We ran r2SCAN on Al substituting for Si at the Σ11 (113)[1-10] symmetric tilt grain boundary in fluorite CoSi2 (substituting on the most open Si site, one solute atom per 0.94 nm²) (remark: not checked against measurements) and found that its segregation energy from a substitutional site in bulk CoSi2 (negative if bound) is -0.53 eV.